DFT results

At the HSE06 level, NiZnAs (P4/nmm) (remark: doubtful: it includes the strain energy of another functional's geometry) shows a total energy with respect to the F4̄3m structure of -11.62 meV/atom. At the LDA (VWN) level, ZrCo5 (Cmmm) (remark: doubtful: it includes the strain energy of another functional's geometry) shows a total energy with respect to the F4̄3m structure of 36.01 meV/atom. According to BEEF-vdW, In₂Te₃ (Imm2) has a total energy with respect to the F4̄3m structure of -37.65 meV/atom.